Computed values

[derived from r2SCAN and from the RPA on formation and cohesion (on r2SCAN's orbitals)] CsAlCl3 (space group R-3m): abs(ΔEf(RPA) − ΔEf(DFT)) = 0.03 eV per atom